Computed values

compound	space group	functional	Fermi-level density of states [per eV per atom]
CaY2Au2 intermetallic	#127	DFT (r2SCAN)	0.97
Y3PdCu2Al3 intermetallic	#189	DFT (r2SCAN)	0.76